Computed values

At the r2SCAN level, a potassium-for-boron substitution (KB) in boron nitride (BN) [#216] shows a Bader charge of the K atom (defect charge +2) of 0.75 e, a Bader charge of the K atom (defect charge +1) of 0.73 e and a Bader charge of the K atom (defect charge -2) of 0.60 e.
According to r2SCAN, a potassium-for-boron substitution (KB) in Al$_{7}$BN$_{8}$ [#8] (alloy with an ordered atomic arrangement) (remark: this charge state isn't settled) has a Bader charge of the K atom (defect charge +4) of 0.77 e and a Bader charge of the K atom (defect charge -2) of 0.70 e.